Computed values

The (110) surface plane of La2MgNi2 (space group P4/mbm) (spin-unpolarized) was studied in r²SCAN, where its surface energy σ equals 0.99 J m-2.